{"compound": "Cu2HfP2", "space_group": "P-3m1", "method": "r2SCAN meta-GGA", "mass density [g/cm³]": 8.03, "energy above the convex hull of competing phases [meV/atom]": -78, "cohesive energy [eV atom⁻¹]": 4.90, "density of states at the Fermi level [per eV per atom]": 0.102}
{"compound": "OsRb2O5", "space_group": "I4mm", "method": "GGA-PBE", "mass density [g/cm³]": 4.17, "cohesive energy [eV atom⁻¹]": 4.58}
{"compound": "CrZnSe2", "space_group": "P3m1", "method": "r2SCAN meta-GGA", "mass density [g/cm³]": 5.33, "energy above the convex hull of competing phases [meV/atom]": 164, "cohesive energy [eV atom⁻¹]": 3.13, "density of states at the Fermi level [per eV per atom]": 0.59}
{"compound": "TiF3", "space_group": "Pm", "method": "r2SCAN+U", "mass density [g/cm³]": 3.95, "energy above the convex hull of competing phases [meV/atom]": 190, "experimental value": "TiF3 (R-3c): density 2.98 g/cm³"}
{"compound": "Rh3Mg2Sr", "space_group": "P6/mmm", "method": "r2SCAN meta-GGA", "mass density [g/cm³]": 6.56, "energy above the convex hull of competing phases [meV/atom]": 117, "cohesive energy [eV atom⁻¹]": 3.86, "density of states at the Fermi level [per eV per atom]": 0.67}
{"compound": "CrSbO3", "space_group": "Pnma", "method": "r2SCAN+U", "mass density [g/cm³]": 6.46, "energy above the convex hull of competing phases [meV/atom]": 198}
{"compound": "PdLi2As2", "space_group": "P21/c", "method": "r2SCAN meta-GGA", "mass density [g/cm³]": 5.24, "energy above the convex hull of competing phases [meV/atom]": -52, "cohesive energy [eV atom⁻¹]": 3.26}
{"compound": "cupric nitrate", "space_group": "C2/c", "method": "r2SCAN meta-GGA", "mass density [g/cm³]": 2.30, "energy above the convex hull of competing phases [meV/atom]": 32, "cohesive energy [eV atom⁻¹]": 3.73}
{"compound": "RuNiLiF6", "space_group": "R3", "method": "r2SCAN+rVV10", "mass density [g/cm³]": 4.65, "energy above the convex hull of competing phases [meV/atom]": 68, "cohesive energy [eV atom⁻¹]": 4.33}
{"compound": "Eu3AsI3", "space_group": "I4132", "method": "r2SCAN+rVV10", "mass density [g/cm³]": 5.94, "energy above the convex hull of competing phases [meV/atom]": -22, "cohesive energy [eV atom⁻¹]": 3.86, "density of states at the Fermi level [per eV per atom]": 0.18}
{"compound": "Pt8Mg3Li5", "space_group": "Pm-3m", "method": "r2SCAN meta-GGA", "mass density [g/cm³]": 12.64, "energy above the convex hull of competing phases [meV/atom]": 71, "cohesive energy [eV atom⁻¹]": 4.33, "density of states at the Fermi level [per eV per atom]": 0.32}
{"compound": "MgF2·4H2O", "space_group": "P21/c", "method": "r2SCAN+D3", "mass density [g/cm³]": 1.76, "energy above the convex hull of competing phases [meV/atom]": 33}